First-principles data

O₂ on fluorinated rutile SnO₂(110) (4.7 terminal F and 4.7 bridging F per nm²) (coverage 0.78 per nm², intact) was studied in r2SCAN+rVV10 (remark: the gap nearly closes, so it's sensitive to the cell and method), where its shortest adsorbate-surface O(ads)···Sn(surf) contact (non-bonded) equals 3.67 angstrom and its largest Δr(O–O) upon adsorption equals -0.004 angstrom. Within r2SCAN on HSE06 geometries, a defect pair of Al substituting for Si and the C vacancy (AlSi–VC) in 4H-SiC (4H polytype, charge -2, spin 1/2, on the hexagonal site of Si and the quasi-cubic site of C, about Cs symmetry) is found to have a N↑ − N↓ summed over all Al atoms of 0.09 electrons, a N↑ − N↓ summed over all C atoms of 0.29 electrons and a N↑ − N↓ summed over all Si atoms of 0.61 electrons. A Zn atom (bonded to 4 O; 2.83 Å from the defect) at an O vacancy (charge +2; the missing O was bonded to 1 In, 1 Ga and 2 Zn; nearest metals In at 2.4 Å, Zn at 2.5 Å, Zn at 2.8 Å, Ga at 3.0 Å and Ga at 3.3 Å) in amorphous indium gallium zinc oxide with an atomic ratio of In:Ga:Zn = 1:3:2 was studied in r2SCAN meta-GGA (remark: not checked against measurements; a learned potential made the glass; without the cell's charged background, about 0.2 eV higher per unit of positive charge; with the core hole its sign may differ), where its initial-state chemical shift of the Zn 1s binding energy from its mean in the defect-free film equals 0.64 eV and its initial-state zinc 1s core-electron binding energy minus that of the same atom without the defect equals 0.23 eV. Within rev-vdW-DF2, the reaction Rh(CO)2* → Rh(CO)* + CO* on Rh(211) is found to have a Rh–C distance in the transition state, breaking bond of 2.98 angstrom, a transition-state imaginary-mode wavenumber with immobile slab atoms, sign dropped of 61 cm⁻¹, a net QTAIM charge on the adsorbate in the transition state of -0.43 e and a ZPE correction to Ea,fwd of 0.00 eV. Within ωB97M-V without VV10//ωB97X-D3(BJ), gaseous EtPO3H2 (name: ethylphosphonic acid) is found to have a molecular dipole moment of 1.47 D and a static isotropic electronic polarizability α_iso of 8.74 Å^3. The reaction BCl2* → BCl* + Cl* (decomposition of an adsorbed fragment; the group's Cl moves to a surface Ge atom that is two bonds from its site, and its B atom bonds to a surface Ge atom that is two bonds from its site) at the two atoms of one dimer (Ge-BCl2 and Ge-Cl) on otherwise clean Ge(001)-2×1 (2.56 nm² cell) was studied in r2SCAN+rVV10, where its Cl–Ge distance for the bond formed in the reaction, in the product equals 2.20 angstrom and its B–Ge distance for the bond formed in the reaction, in the product equals 2.08 angstrom. Within ωB97M-V//ωB97X-D3(BJ), gaseous IrOF3 (name: trifluorooxoiridium) (remark: not checked against measurements; a ground state's spin is unsure) is found to have an AEA of 4.21 eV. the tetragonal P42/nmc phase of Hf₀.₅Zr₀.₅O₂ with Y (6.25% of cation sites) and Ge (3.12% of cation sites), charge-balanced by vacancies on 1.56% of the O sublattice (stress-free, one quasi-random Zr15Hf14Y2GeO63 cell) was studied in r2SCAN+rVV10, where its mean Born effective charge on Y atoms equals 3.99 e, its mean Born effective charge on Hf atoms equals 5.29 e, its mean Born effective charge on Zr atoms equals 5.34 e, its mean Born effective charge on Ge atoms equals 3.83 e and its mean Born effective charge on O atoms equals -2.63 e. H at an interstitial site in amorphous In-Ga-Zn oxide (In:Ga:Zn = 4:2:3 at. ratio) (168-atom sample no. 5) was studied in r2SCAN meta-GGA (remark: a learned potential made the glass; not checked against measurements; the RPA puts such levels lower in energy; the trap may ionise in a larger cell), where its (+1/-1) charge transition level below the conduction band minimum, between the most stable site of each charge state equals -1.04 eV. Within r2SCAN meta-GGA, a Zn atom (with a share of the trapped electrons; neighbours O at 1.94, 1.99 and 2.03 Å; nearest metal In at 2.56 Å; 1.8 Å from the defect) at an O vacancy (charge 0; the missing O was bonded to 2 In and 2 Zn; nearest metals Zn at 1.8 Å, In at 1.9 Å, Zn at 2.2 Å, In at 2.5 Å and In at 2.9 Å) in amorphous indium gallium zinc oxide with an atomic ratio of In:Ga:Zn = 2:1:2 (remark: a learned potential made the glass; it may ionize in a larger cell) is found to have a gain ΔNs in sphere-integrated s-state occupation, referenced to the same atom in the defect-free system of 0.05. Within LDA on r2SCAN+rVV10 geometries, F substituting for N at the 180° domain wall on (101̄0) in wurtzite GaN (the zigzag inversion boundary IDB*, charge +2, one defect per 99 Å² of wall) (remark: not checked against measurements; uncorrected for its images' field, which can attract the wall) is found to have a binding energy of the defect to the domain wall, positive for attraction of 0.362 eV and a magnitude of the energy change of the defect from one domain to the other of 0.000 eV. AlCl₃ on an a-InGaZnO₄ surface with an OH density of 6.9 nm⁻² (coverage 0.86 per nm², intact) was studied in r2SCAN+rVV10 (remark: one small patch, and a learned potential made the glass; the surface is metastable, as it has a lower form; a bond of the surface opens), where its shortest bond from adsorbate Cl to surface Ga equals 2.58 angstrom, its shortest bond from adsorbate Al to surface O equals 1.74 angstrom, its shortest O-H···Cl hydrogen bond length, from surface H to acceptor Cl equals 2.12 angstrom and its maximum adsorption-induced Al–Cl bond length change equals 0.142 angstrom. Within PBE0-D3(BJ)//ωB97X-D3(BJ), the gas-phase DEA pathway from BCl(NH₂) to the fragment anion NH₂⁻ and its neutral counterpart BCl (remark: not checked against measurements) is found to have a thermodynamic threshold energy at 0 K of 3.78 eV. interstitial N₂ in a-InGaZnO with In:Ga:Zn = 10:1:1 (at a site beside a void where it rests at charge 0 as an N2 molecule, with N bonded to Zn at 2.26 Å, and N bonded to no metal, Fermi level at the conduction band minimum, against N2 gas) was studied in HISS (remark: a learned potential made the glass; not checked against measurements; without dispersion; one site in one model), where its E_form, charge state 0 equals 0.64 eV. Within HISS, missing oxygen atom in amorphous In-Zn oxide with an In-to-Zn atomic ratio of 1:5 (remark: a learned potential made the glass; not checked against measurements; some of its traps are shallow in r2SCAN, and may ionise in a larger cell) is found to have a standard deviation among sites of the thermodynamic charge transition level (+2/0) of 0.39 eV, a site-to-site standard deviation of the +2/0 thermodynamic transition level, allowing any energy-lowering hop in each charge state of 0.36 eV and a σ[ε(+2/0)] over sites, both charges kept on one site of 0.34 eV. antipolar o-Hf₀.₅Zr₀.₅O₂ (Pbca) with Ge substituted at 6.25% of the cation sites (clamped to the polar phase's (001) plane at +2% biaxial strain, in its own lowest orientation, one quasi-random Hf15Zr15Ge2O64 cell) was studied in DFT (PBEsol) (remark: not checked against measurements), where its calculated Eg (counting any defect levels) equals 3.10 eV.